DFT (r2SCAN) gives LaCCl (C2/m) a bulk modulus K of 21 GPa.

DFT (r2SCAN) gives LuYO2(O2) (Cm) a bulk modulus K of 165 GPa.